First-principles data

Calculations on a C atom (bonded to H and 2 C; one of 3 alike) of intact adsorbed pyridine on hydroxylated m-HfO2(-111) with 2.3 terminal OH, 2.3 bridging OH and 2.3 H2O per nm² (coverage 0.76 per nm²) with HSE06 ΔSCF on r2SCAN+rVV10 geometries (remark: not checked against measurements) yield a C 1s core-level shift relative to C bonded to H and 2 C in gas-phase pyridine, averaged over 3 such atoms of -0.13 eV.
With HSE06 ΔSCF on r2SCAN+rVV10 geometries, we obtain for a C atom (in C11H20O2; bonded to 2 C and O) of reacted 2,2,6,6-tetramethyl-3,5-heptanedione (enol) (turned into C12H23O2 (with CH3 from the slab, on Si)) on TMS-silylated amorphous SiO2 with 2.1 O-SiMe3 and 2.1 OH per nm² (coverage 0.69 per nm²) (remark: not checked against measurements; one small patch, and a learned potential made the glass; the surface is metastable, as it has a lower form; other products may be lower) a core-level C 1s binding-energy shift (relative to C bonded to O and 2 C in gaseous Hthd, 1.32, 1.37 and 1.51 Å from its heavy neighbours) of -1.74 eV.